Simulation summary

## BN (F-43m), Hf on B's site next to a vacancy of B, in the lowest form on its migration path
HSE06 results
remark: not checked against measurements
relaxation volume for q = -2, E_F at the VBM: 16.4 Å³
relaxation volume (charge state -2, electron reservoir at the CBM): 15.3 Å³

## antipolar orthorhombic (Pbca) ZrO2 co-doped with 6.25 cat.% Y and 6.25 cat.% Nb, lattice-matched to the polar phase's (001) plane under +2% biaxial strain, own minimum-energy orientation, cation disorder from a single Zr28Y2Nb2O64 SQS
LDA results
remark: not checked against measurements
calculated E_gap (counting any defect levels): 3.1 eV

## amorphous silicon oxycarbide with 9% C and no H (modelled as Si42C10O64), reaction Si-O + CH3OH → Si-OCH3 + H-O of one molecule with one Si-O bond, at one 1.67 Å bond picked for a low transition state, with the attacked Si bonded to 4 O, and the leaving O to 2 Si at an angle of 133° to the bond
r2SCAN on r2SCAN+rVV10 geometries results
remark: the same calculation in r2SCAN+rVV10 missed its lab check on reaction energies; the glass is a bond-switching model
Δ_rE relative to the infinitely separated molecule and glass, negative if exoergic: -1.43 eV

## HfZrO4 (Pc), C on O's site next to Ta on Hf's site, polar orthorhombic phase, Hf and Zr in alternate (001) planes, charge -3, at a 4-fold site of O, C1 symmetry
PBEsol at r2SCAN's lattice results
bond length r(C–Ta) in the defect centre: 1.983 Å

## Ag on Ru's site in amorphous Ru46W28N26, mean over sites
RPBE on r2SCAN geometries results
remark: not checked against measurements; a learned potential made the glass; only 1 site gave a value; sites were chosen for an easy hop of the host's atom
E_b(solute–V_Ru), neighbouring pair, positive for attraction: 0.65 eV
barrier to jump into a neighbouring Ru vacancy: 0.04 eV

## short-circuited Mo(110)/Pca2_1-Hf0.5Zr0.5O2(001)/Mo(110) heterostructure, 8 cation planes thick, ordered alloy, bcc Mo strained to fit the film, abrupt single-domain model, polarization counted from cubic fluorite, with Y in place of all the outermost cations and 1/2 O removed for each outermost cation at its top interface, at the bottom electrode
PBEsol on r2SCAN+rVV10 geometries results
remark: the same calculation in r2SCAN+rVV10 missed its lab check; includes any change in the interface's bonding
Φ_n(P away from electrode) − Φ_n(P toward electrode): 0.07 eV

## gaseous Si2Me6, name: hexamethyldisilane
G0W0@ωB97X-D3(BJ)//ωB97X-D3(BJ) results
IE of occupied level 7, numbered from the top with degenerate levels merged: 14.7 eV
IE of occupied level 8, numbered from the top with degenerate levels merged: 16.3 eV

## diantimony tritelluride (Sb2Te3) (R-3m, no. 166), tetradymite structure, tensile loading in the [10-10] direction, all other stress components relaxed to zero
rev-vdW-DF2 results
remark: past the first instability in r2SCAN+rVV10
true stress at 22.5% tensile strain: 5.66 GPa
true stress at 25% tensile strain: 5.73 GPa
true stress at 27.5% tensile strain: 5.61 GPa

## SiO2(101) (α-cristobalite, single SiOH: 4.9 nm⁻²), C atom (in C4H12NO3Si; bonded to 2 H, N and C; one of 2 alike) of the adsorbed product of the step O-SiH2(NEt2)* + O3 → O-SiH(NEt2)(OOOH)* (earlier: SiH2(NEt2)2 binds at O-H and loses NEt2 as HNEt2), surface coverage 0.61 nm⁻²
r2SCAN on r2SCAN+rVV10 geometries results
remark: the product may have lower forms
initial-state Bader charge of C (no core hole): 0.33 e
net Bader charge of the core-ionized carbon atom, core-hole charge included: -0.76 e
ΔN_Bader of the adsorbate (core-hole state minus ground state, overestimates charge transfer): 0.08
initial-state C 1s CLS range over like atoms (max − min): 0.23 eV

## amorphous multicomponent oxide with In, Ga and Zn cations in a mole ratio of 2:1:2, O atom (bonded to 2 In and 2 Ga at 1.84 to 2.23 Å), sample 6, generated by quenching, no defect introduced
HSE06 on r2SCAN geometries results
remark: such values missed their lab check; a learned potential made the glass
¹⁷O quadrupolar coupling constant C_Q: 2.47 MHz

## CN adlayer on Al-terminated D0_23 ZrAl3(110), simulation cell of 1.47 nm² in the surface plane
r2SCAN+rVV10//rev-vdW-DF2 results
remark: not checked against measurements; the surface itself rearranges; may be far too high, as forms that rebuild the surface were set aside
average formation energy per adsorbate at a coverage of 9.5 nm⁻², relative to gas-phase CH4, NH3 and H2: 2.49 eV

## amorphous multicomponent oxide with In, Ga and Zn cations in a mole ratio of 10:1:1, O atom (neighbours In at 2.07 Å (which has 5 O), In at 2.12 Å (5 O), In at 2.18 Å (6 O), In at 2.22 Å (6 O)), no defects, quench #6, broadening = 1 eV, energy calibrated to expt. ZnO peak
r2SCAN with half a core hole results
remark: such values missed their lab check; a learned potential made the glass
O K-edge onset energy (σ = 0.25 Mb): 531.84 eV
O K-edge absorption centroid position in the 528–548 eV window: 538.64 eV
position of the 1st of 4 absorption peaks at the O K edge: 533.5 eV
O K-edge XAS peak position (peak 2 of 4): 536.3 eV
O K-edge XANES peak position (peak 3 of 4): 539.0 eV
4th peak energy in O K-XANES (of 4 peaks): 541.7 eV

## H-saturated diamond(111) surface with each top C bearing one H, etch step (*C)3CH + O(g) → (*C)3C• + OH(g) (O• taking H), lateral cell area of 0.88 nm²
RPBE//r2SCAN+rVV10 results
remark: not checked against measurements; other bonds change too
E_rxn, isolated reactants to isolated products: -0.40 eV
energy of the adsorbed product state with respect to the separated reactants: -4.09 eV
ΔE_des of the gaseous product: 3.69 eV

## amorphous multicomponent oxide with In, Ga and Zn cations in a mole ratio of 5:1:6, O atom (bonded to 3 In and 1 Zn; 3.97 Å from the defect) at interstitial H (charge +1; as a hydroxyl; nearest metals In at 2.5 Å, In at 2.6 Å, In at 2.7 Å, Ga at 2.7 Å and Zn at 3.0 Å)
HSE06 on r2SCAN geometries results
remark: such values missed their lab check; a learned potential made the glass
¹⁷O quadrupolar coupling constant C_Q: -2.44 MHz

## bond scission of adsorbed SiHCl that gives SiH* and Cl* on rhodium (100)
harmonic transition-state theory on RPBE//rev-vdW-DF2 results
remark: the saddle is mainly another motion than the bond's breaking
log10 of the forward rate constant in s⁻¹ at 200 °C: 12.1
log10 of the forward rate constant in s⁻¹ at 300 °C: 12.1
log10 of the forward rate constant in s⁻¹ at 400 °C: 12.1
log10 of the reverse rate constant in s⁻¹ at 300 °C, per site at unit coverages: 2.5

## Ga interstitial near the amorphous HfO2/amorphous InGaZn4O7 interface, 4.0 Å into the amorphous InGaZn4O7 from interface 2, bonded to 5 O at charge +3, Fermi level at the VBM of amorphous InGaZn4O7, against α-Ga
HSE06 results
remark: one site in one model; includes a wider rearrangement of the stack; not converged with the cell's size; a hybrid's energy for a metal is a doubtful reference; not checked against measurements
defect formation energy E_f for q = +3: -8.66 eV

## a 3-layer stack of α-In2Se3-type Ga2Se3 (fourfold side up) in AcBbA BaCcB CbAaC stacking, sites lettered from the bottom, anions in capitals
LDA results
remark: not checked against measurements; rough, as the gap is nearly or fully closed
electrostatic potential difference (vacuum above minus vacuum below): 2180.0 mV
OOP 2D polarization (positive when pointing up): 19.302 pC/m

## reactant complex of the gas-phase reaction Hf(MeCp)2(CH3)2 + HOSiH2OSiH2OH → Hf(OSiH2OSiH2OH)(MeCp)2(CH3) + CH4, singlet; path: direct proton transfer from the second OH; second reactant: a molecular model of a pair of neighbouring silanols; surface modeled: silica
ωB97M-V//ωB97X-D3(BJ) results
remark: not checked against measurements
ΔH(298 K) relative to separated reactants: -32.0 kJ/mol

## metallic silver (Ag) (Fm-3m, no. 225), under (111)[1-10] shear, all other stress components relaxed
RPBE results
remark: so low a stress is rough, and there may be a later peak
τ_true(γ = 1.4%): 0.21 GPa
τ_true(γ = 3.5%): 0.53 GPa
τ_true(γ = 7%): 0.96 GPa
τ_true(γ = 10.5%): 1.19 GPa
τ_true(γ = 12.2%): 1.22 GPa
τ_true(γ = 14%): 1.22 GPa

## dissociation of Si3H8* into SiH3SiH2* and SiH3* on the Si-terminated NbSi2(10-12) slab precovered by CH3 at 7.8 per nm², simulation cell of 1.53 nm² in the surface plane
RPBE//rev-vdW-DF2 results
remark: the surface itself rearranges; it may split as it lands; the saddle has no imaginary mode on a rigid slab; the layer rearranges into a higher form than its reference, and a lower one may exist; may include a further rebuilding of the surface; further bonds break past the saddle; the reactant is unbound in this method, so this means little
transition-state energy relative to the adsorbed reactant: 2.08 eV

## an intermediate of the gas-phase ligand exchange YCp3 + Al(CH3)3 → Y(CH3)Cp2 + Al(CH3)2Cp, singlet, with both the old and the new bonds
ωB97X-D3(BJ) results
distance between the Al and C atoms that become bonded in the reaction: 2.24 Å
bond order (Mayer) of the Al–C bond formed on going from reactants to products: 0.45

## reaction Ru(CH2CHCHCH2)(PhEt)* → Ru(CH2CHCHCH2)* + PhEt* on Ru(10-15) precovered with 5.9 CO per nm², 1.69 nm² cell, PhEt: ethylbenzene
optB88-vdW//rev-vdW-DF2 results
remark: the same calculation in rev-vdW-DF2 missed its lab check on clean surfaces' barriers; the clean surface's value is doubtful; the saddle is mainly another motion than the bond's breaking; the top lies below the separated reactants or products
TS energy shift, covered minus clean surface, gas-referenced: 0.25 eV

## Ge(100)-(2×1), with one SH and one H on each dimer, and every SH on the same side of the row, band of the bend of GeH bonded to three Ge (8 modes per cell) at the reacting site before the step S-H* + HfCl4 → S-HfCl3* + HCl, 1.3 nm² cell
PBEsol results
intensity-weighted mean harmonic frequency: 520 cm-1

## monoclinic HfO2 (P21/c), interstitial Mg, charge +2, no free-carrier scattering, 1e20 defects/cm³
r2SCAN + T-matrix and Boltzmann transport results
remark: this method missed its lab check on dopants that give free carriers; the defect's scattering is probably a little low; the host's anharmonic force constants fit less well than usual
avg. phonon-defect relaxation rate 1/τ_def (f = 1.5 THz): 3.4 ns⁻¹
avg. phonon-defect relaxation rate 1/τ_def (f = 2 THz): 12 ns⁻¹
avg. phonon-defect relaxation rate 1/τ_def (f = 3 THz): 69 ns⁻¹
avg. phonon-defect relaxation rate 1/τ_def (f = 4 THz): 83 ns⁻¹
avg. phonon-defect relaxation rate 1/τ_def (f = 6 THz): 110 ns⁻¹
avg. phonon-defect relaxation rate 1/τ_def (f = 8 THz): 110 ns⁻¹